Simulation summary

With r²SCAN+rVV10//rev-vdW-DF2, we obtain for the reaction Al(CH3)3* → Al(CH3)2* + CH3* on Al-terminated θ-CuAl2(001) precovered with 6.8 I per nm² (1.46 nm² cell) (remark: this method puts whole depositions too far uphill; the surface itself rearranges) a ΔE of reaction with adsorbates at infinite separation of -0.26 eV.
With r²SCAN ΔSCF on HSE06 geometries, we obtain for an Al atom (bonded to 1 H at 1.76 Å and 4 N at 1.93 to 1.98 Å; bonded to the added H; 5.8 Å into the Al0.25Ga0.75N from the interface at the metal face (0001) of Al0.25Ga0.75N) at interstitial H (charge -1; 5.1 Å into the Al0.25Ga0.75N from the interface at the metal face (0001) of Al0.25Ga0.75N) in a stack of Al0.25Ga0.75N with Si3N4 films on its polar faces (remark: atoms' shifts narrowly missed their lab check; one small model of the interface; the frozen core made Al's shifts 12% off in test molecules) an Al 2p core-level shift relative to the same atom in the defect-free structure of -0.64 eV.
Calculations on the etch step *In + *OH + HBr(g) → *In-Br + H2O(g) (HBr turning OH into H2O, with its Br going to In; once the site has reacted with 1 HBr) on clean amorphous InGaZnO4 surface (cell area 1.16 nm²) with HSE06-D3(BJ)//r²SCAN+rVV10 (remark: not checked against measurements; a higher saddle may lie on the way; one patch of a glass that a learned potential made; other bonds change too; the path doesn't form the gaseous product; the reference surface relaxed to a lower form) yield an overall activation barrier including product desorption (maximum energy increase from any state to a subsequent one) of 1.24 eV.
Calculations on Cl_i migration in CoSi (P213, No. 198) (Cl adjacent to 2 Co and 3 Si at the highest saddle of the three-dimensional diffusion path, with host Co shifted out of lattice positions) with r2SCAN meta-GGA yield a d_min(Cl-Co) of 1.99 Å, a d_min(Cl-Si) of 2.08 Å and a distance from Cl to the nearest ideal Co lattice site (vacant) of 1.25 Å.
With r²SCAN+rVV10, we obtain for the reaction Si-O + H2 → Si-H + H-O of one molecule with one Si-O bond in ZrSiO4 in the amorphous state (for one 1.59 Å Si–O bond chosen for a low-energy transition state, attacked Si bonded to 4 O, leaving O bonded to 1 Si and 1 Zr with a bond angle of 126°) (remark: a learned potential made the glass; other bonds change too; the highest of 2 saddles; the attacked bond doesn't fully break) a zero-point energy correction to the transition-state energy relative to the free gas and the empty glass of 0.21 eV.
With harmonic transition-state theory on optB88-vdW//rev-vdW-DF2, we obtain for the surface step Ti(CH3)Cl3* → TiCl3* + CH3* on Si-terminated C54-TiSi2(111) with a preadsorbed I coverage of 5.9 nm⁻² (A = 1.36 nm²) (remark: the same calculation in rev-vdW-DF2 missed its lab check on clean surfaces' barriers; the layer has a lower arrangement that the search missed; any barrier to entering the layer is left out; only an estimate, as no saddle converged; may be too fast, as any rise to the separated fragments isn't counted) a log₁₀ of the reaction probability per gas-surface collision at 300 °C, without blocking by the layer of -4.9.
Calculations on Si2H6* + Br* → SiH3SiH2* + HBr* on Si-terminated tetragonal MoSi2(112) at a precoverage of 6.5 Br/nm² (A = 1.24 nm²) with RPBE//rev-vdW-DF2 (remark: the surface itself rearranges; the layer has a lower arrangement that the search missed; the barrier may be too high, as the path starts above the reactants' lowest state; the layer rearranges into a higher form than its reference, and a lower one may exist) yield an activation barrier from reactants adsorbed at infinite separation of 2.78 eV.
With optB86b-vdW on r²SCAN geometries, we obtain for Os migration by the interstitial mechanism in V2AlC (P63/mmc) (remark: not checked against measurements) a migration energy in the (001) plane of 0.63 eV, an Em (3D), upper bound of 5.86 eV and a highest saddle-point energy along the Os diffusion path relative to bulk Os of 3.90 eV.
With HSE06-D3(BJ)//r²SCAN+rVV10, we obtain for the reaction NH3(g) + C2H5* → NH2* + C2H6(g) (exchange with a surface group; the molecule's H atom bonds to the surface group's C atom, and the rest of the molecule stays on the surface) at a surface Al atom on otherwise clean AlN(11-20) (H adsorbed on a neighboring N atom, simulation cell of 1.07 nm²) (remark: its k-points omit Γ, so the gap may be too wide) a calculated initial band gap Eg of the thin slab with its surface states of 4.04 eV, a top of the slab's occupied states referenced to vacuum before the step of -6.12 eV, a position of the initial slab's lowest empty electronic state relative to E_vac of -2.08 eV, a calculated thin-slab Eg at the TS including surface states of 3.98 eV, a calculated thin-slab Eg including surface states after reaction and desorption of any gaseous byproduct of 4.21 eV and a vacuum-referenced highest occupied level of the reacted slab once any volatile product has desorbed of -6.02 eV.
Calculations on the reaction PCl3(g) → PCl2* + Cl* (dissociative adsorption) at the two atoms of one dimer (bare Si and bare Si) on otherwise H-covered Si(001)-2×1 (2.36 nm² cell) with HSE06-D3(BJ)//r²SCAN+rVV10 (remark: its k-points omit Γ, so the gap may be too wide) yield a calculated initial band gap Eg of the thin slab with its surface states of 1.56 eV, a top of the slab's occupied states referenced to vacuum before the step of -5.34 eV and a position of the initial slab's lowest empty electronic state relative to E_vac of -3.78 eV.
Calculations on a nitrogen interstitial in bromellite (BeO) (charge state -1, free-carrier scattering neglected, directionally averaged) with PBEsol (partly with r²SCAN force constants) + T-matrix and Boltzmann transport (remark: the same calculation in r2SCAN missed its lab check on dopants that give free carriers; the defect's scattering is probably a little low) yield a lattice thermal conductivity κL (300 K, 1e17 defects/cm³) of 370 W/mK, a phonon thermal conductivity at 300 K and a defect density of 1 × 10¹⁸ cm⁻³ of 364 W/mK, a κ_lat(300 K) at a defect concentration of 1×10¹⁹ cm⁻³ of 317 W/mK, a 300 K lattice thermal conductivity at a defect density of 1E20 cm-3 of 164 W/mK and a lattice thermal conductivity at 300 K for a defect concentration of 1 × 10²¹ cm⁻³ of 51.5 W/mK.
Calculations on a Ta monomer at a close-packed step on Ir(100) with transition-state theory on r²SCAN+rVV10 (remark: this method missed its lab check on barriers) yield a per-path rate constant for adatom hopping on the terrace at 25 °C of 8e-15 s⁻¹, a per-path rate constant for adatom hopping on the terrace at 100 °C of 1.7e-09 s⁻¹, a per-path rate constant for adatom hopping on the terrace at 250 °C of 0.0019 s⁻¹ and a per-path rate constant for adatom hopping on the terrace at 400 °C of 4.4 s⁻¹.
With r²SCAN molecular dynamics, we obtain for the recoil ejection of HfF from the surface of reconstructed m-HfO2(001) (initially bare) with 2.8 per nm² of O→2 F substitutions (one trajectory at a recoil energy of 21.16 eV, collective outward-normal kick to HfF including bridging ligands, 4 Hf-O, 1 Hf-F and 1 F-Hf surface bonds, Hf 1.21 Å below the highest atom, 1.06 nm² cell, 0 K, departing species defined as the kicked atoms and any ligands hanging on them, excluding any that split off) an out-of-plane kinetic energy of the departing fragment at 115.41 fs of 4.26 eV, an out-of-plane kinetic energy of the departing fragment at 140.88 fs of 2.54 eV, an out-of-plane kinetic energy of the departing fragment at 175.97 fs of 2.22 eV, an out-of-plane kinetic energy of the departing fragment at 207.69 fs of 2.28 eV and an out-of-plane kinetic energy of the departing fragment at 242.48 fs of 2.29 eV.
With ωB97M-V/SMD//B3LYP-D4 with no outer waters, we obtain for the aqueous conversion of [Mo(C4H3O6)(OH)(H2O)2] (octahedral, triplet, ligand bound by 1 alcohol O and 2 carboxyl O, protonated at alcohol O) to [Mo(C4H4O6)(OH)2(H2O)] (octahedral, triplet, ligand bound by 1 alcohol OH and 2 carboxyl O, protonated at alcohol O and coordinated alcohol O) (balanced by liquid water; ligand, in any protonation state: L-tartrate) (remark: not checked against measurements) a standard Gibbs energy change at 25 °C of 10.9 kJ mol⁻¹.
With RPBE on rescaled r²SCAN geometries, we obtain for interstitial Cl in PtAl2 (Fm-3m) (most stable site, Cl takes a site of Pt and pushes that atom out, Cl next to 8 Al, host Pt displaced off the lattice sites, Cl taken from HCl with release of H2) (remark: not checked against measurements; the lowest interstitial has a host atom off its site, which may take a high barrier to reach; in the undisturbed crystal it would dissolve less, bind to vacancies much more strongly and perhaps move faster) an E_sol (no ZPE) of 1.75 eV and a dissolution energy with r2SCAN zero-point correction of 1.72 eV.
Calculations on Ge on C's site next to Mg on C's site in C (Fd-3m) (net spin 1 μB at charge +1 and 0 μB at charge 0) with HISS (remark: it has rearranged away from the named sites; other motions may carry the capture; such barriers missed their lab check, and real ones can be far lower) yield a Marcus activation energy for hole capture by the defect in charge state 0 of 0.16 eV.
Calculations on an In atom (bonded to 6 O; to 5 O without the defect; 2.74 Å from the defect) at interstitial H (charge -1; as a hydroxyl; nearest metals Ga at 2.5 Å, Ga at 2.7 Å, In at 2.7 Å, In at 2.7 Å and Zn at 2.8 Å) in a-InGaZnO (In:Ga:Zn = 1:4:1) with r2SCAN meta-GGA (remark: not checked against measurements; a learned potential made the glass; metals trap two of the electrons, and in HSE06 such forms are almost never as stable as charge +1; includes a lasting rearrangement of the glass; without the cell's charged background, about 0.2 eV higher per unit of positive charge; with the core hole its sign may differ) yield an initial-state contribution to the In 1s binding energy shift from the average over In atoms in the defect-free film of 0.22 eV and an In 1s binding energy shift in the initial-state approximation, relative to the same atom without the defect of 0.01 eV.
With LAK on r²SCAN geometries, we obtain for an O atom (bonded to 1 In and 3 Zn; 2.22 Å from the defect) at an O vacancy with one H 2.4 Å away (charge -1; as H on metal; the missing O was bonded to 1 In and 3 Zn; the metals nearest to the vacant site are In at 1.7 Å, Zn at 1.8 Å, Zn at 2.0 Å, Zn at 2.3 Å and In at 3.3 Å) in amorphous In-Zn oxide (In:Zn = 1:3) (remark: such values missed their lab check; a learned potential made the glass; it may ionize in a larger cell; metals trap two of the electrons, and in HSE06 such forms are almost never as stable as charge +1) a NQCC C_Q for ¹⁷O of -1.60 MHz.
Calculations on antimony substituting for hafnium in ordered Hf0.5Zr0.5O2 (Pc, No. 7) (polar orthorhombic phase, Hf and Zr in alternate (001) planes, charge 0, spin 1/2, about C1 symmetry, nucleus: Zr with 7 O at 2.05 to 2.31 Å, 3.6 Å from the atom with the most spin) with HSE06 hybrid DFT (remark: this charge is never the stable one; the isotropic part lacks core polarization) yield an anisotropic component (A∥ − A_iso)/2 of the ⁹¹Zr hyperfine tensor of -0.26 MHz.
With transition-state theory on r²SCAN+rVV10, we obtain for the reaction O-Ti(C5Me5)(OMe)2* + O3 → O-Ti(OMe)2(C5Me5O3)* (oxidant's insertion; following O-H* + Ti(C5Me5)(OMe)3 → O-Ti(C5Me5)(OMe)2* + MeOH; the grafted Ti is bonded to one O of the surface) on hydroxylated α-cristobalite SiO2(101) with 4.9 single silanols per nm² (surface supercell of 1.63 nm²) (remark: not checked against measurements; one determinant describes ozone poorly) a log10[k(300 °C)/s⁻¹], starting from the adsorbed state of 9.2 and a log10[k(400 °C)/s⁻¹], starting from the adsorbed state of 9.6.
Calculations on iron substituting for aluminum in ordered Ga0.25Al0.75P (P-43m, No. 215) (chemically ordered alloy) with r²SCAN with HSE06 band edges (remark: this method missed its lab check) yield a highest stable charge state of 0.00 e and a lower limit of the stable charge states of -1 e.
With rev-vdW-DF2, we obtain for subsurface P interstitial in Pt(111) (2.1 P atoms/nm², lowest-energy site 2.15–4.3 Å below the surface) (remark: a whole plane shifted sideways, so it may depend on the slab's size) a z(P) − z(top atoms of clean surface) of -2.78 Å, a r(P–nearest Pt) of 2.18 Å and a Bader net atomic charge Q(P) of 0.67 e.
With LAK on r²SCAN geometries, we obtain for an O atom (bonded to 1 In, 1 Ga and 1 Zn; 3.62 Å from the defect) at an O vacancy holding one H (charge -1; as H on metal; the missing O was bonded to 1 In and 2 Zn; nearest metals Zn at 1.6 Å, Zn at 1.8 Å, In at 1.8 Å, In at 2.8 Å and Zn at 2.8 Å) in amorphous In-Ga-Zn oxide (In:Ga:Zn = 1:1:4) (remark: such values missed their lab check; a learned potential made the glass; metals trap two of the electrons, and in HSE06 such forms are almost never as stable as charge +1; the sign means little, as η is near 1) a NQCC C_Q for ¹⁷O of 4.14 MHz.
With LAK with a full core hole on r²SCAN geometries, we obtain for an O atom (neighbours Zn at 1.89 Å (which has 4 O), Zn at 1.91 Å (4 O), Zn at 1.92 Å (4 O)) in amorphous ternary oxide containing gallium and zinc in a mole ratio of 1 to 5 (pristine, quenched model 6, 1 eV broadening, energies calibrated against the measured ZnO peak) (remark: not checked against measurements; a learned potential made the glass) an O K-edge σ_abs at peak 1 of 2 of 0.96 Mb and a maximum cross-section σ_max of O K-edge absorption peak 2 of 2 of 0.51 Mb.
With binary-encounter-Bethe (BEB) theory on G0W0 levels//ωB97X-D3(BJ), we obtain for gaseous MoO2Cl2(OMe2) (name: dichloro(dimethyl ether)dioxomolybdenum) (remark: not checked against measurements) a maximum of the total ionization cross section σ_ion(E) for electron collisions of 21.5 Å² and an electron energy at the ionization cross section maximum of 81 eV.
Calculations on a free-standing (010) slab of polar orthorhombic (Pca21) HfO2 with 6 cation layers (polar axis c, 2×1 cell, bare, doped with 1 Al for Hf and 1 interstitial H per 53 Å² cell, dopants in the outermost cation layer at the face with the higher vacuum level before doping) with PBEsol on r²SCAN+rVV10 geometries (remark: the same calculation in r2SCAN+rVV10 missed its lab check) yield an E(Al in the given layer) − E(Al at the film center) of -1.256 eV per Al.
Calculations on rhodium interstitial in amorphous hydrogenated silicon, 10 at.% hydrogen (defect charge -1, EF at mid-gap, mean over cells (lowest-energy site in each)) with HSE06 on r²SCAN geometries (remark: not checked against measurements; a learned potential made the glass; the glass settled further in some cells) yield a solution energy relative to a free rhodium atom of -6.17 eV.
With PBEsol on HSE06 geometries, we obtain for a pair made of magnesium substituting for titanium and a hydrogen interstitial in anatase TiO2 (charge 0, spin 1/2, about Cs symmetry, nucleus: O with 3 Ti at 1.93 to 1.99 Å, 2.71 Å from the atom with the most spin, mean of 2 alike) (remark: this charge is never the stable one) a Fermi contact hyperfine coupling a_iso of ¹⁷O of -7.47 MHz, an axial component of the ¹⁷O hyperfine tensor, (A∥ − A_iso)/2 of -9.93 MHz, a ¹⁷O quadrupolar coupling constant CQ of -1.07 MHz and a spin density integrated over the atom's Voronoi cell of 0.063 electrons.
Calculations on the reaction CH2CHCHC* → CHCHCHC* + H* on Rh(100) with rev-vdW-DF2 (remark: this method missed its lab check) yield an activation energy from the adsorbed reactant of 0.36 eV.
Calculations on Pca2₁ ZrO2 with 6.25% La on cation sites and 3.12% Cl on anion sites (fully relaxed, single Zr30La2O62Cl2 SQS) with DFT-LDA (remark: not checked against measurements) yield a BH of 196 GPa and a polycrystalline shear modulus in the Hill approximation of 98 GPa.
With r²SCAN ΔSCF on HSE06 geometries, we obtain for a Hf atom (bonded to 5 O at 1.90 to 2.23 Å and 1 Ga at 2.96 Å; 1.9 Å from the defect's centre; 1.9 Å into the amorphous HfO2 from the interface at the Ga face (0001) of GaN) at an O vacancy (charge 0; 2.5 Å into the amorphous HfO2 from the interface at the Ga face (0001) of GaN) in a stack of (0001) GaN capped with HfO2 (remark: atoms' shifts narrowly missed their lab check; one small model of the interface; atoms move off their sites; the frozen core made Hf's shifts 21% too large in test molecules) a Hf 4f core-level shift relative to the same atom in the defect-free structure of -0.30 eV.
With B3LYP-D4/C-PCM, we obtain for the TS1 structure for attack of NH3 on Si(OSiH3)3-OH (a molecular model of SiO2) leading to Si–O cleavage in water (3 further explicit waters, etchant at 1 mol/L, associative path; at this point: Si-N forms) an imaginary frequency (absolute value) of 144 cm^-1.